DFT results

Task: estimate the r2SCAN ΔSCF on r2SCAN+rVV10 geometries result for a surface Hf atom (bonded to 5 O, and to O of the adsorbate; 1.4 Å below the adsorbate-free surface's top heavy atom) beside reacted W(CO)6 (turned into C6H2NO6W (with NH2 from the slab, on Hf)) on aminated (001) surface of monoclinic HfO$_{2}$ with 3.8 bridging NH$_{2}$ and 3.8 bridging OH groups per nm² (θ = 0.95 nm⁻²) (remark: its lab check passed, but had no case like this; the surface is metastable, as it has a lower form; its calibration, in a metal, may not carry over; other products may be lower; less sure for a transition metal in a compound).
Answer: core-level Hf 4f7/2 binding energy (from the vacuum level of the adsorbate-free surface, calibrated to one measured line) 20.73 eV

Task: estimate the HSE06 ΔSCF on r2SCAN+rVV10 geometries result for a Hf atom (bonded to 4 Cl, and to 2 O of the surface) of intact adsorbed HfCl4 on fully OH-functionalized Si(111), one OH per top-layer atom (θ = 0.87 nm⁻²) (remark: its lab check passed, but had no case like this; an idealized termination; its calibration, in a metal, may not carry over; less sure, as electrons probably drifted into a level that the hole pulls down; less sure for a transition metal in a compound).
Answer: core-level Hf 4f7/2 binding energy (from the vacuum level of the adsorbate-free surface, calibrated to one measured line) 21.91 eV